Simulation summary

tetragonal BaFe₂As₂, (101) slab, thickness t = 3.7 Å by PBE (remark: doubtful: it includes the strain energy of another functional's geometry) → surface energy per unit area 1.1 J/m^2
InAlO3 (P63/mmc), (10-10) surface, 11.3 Å film by PBEsol → ionization potential 5.6 eV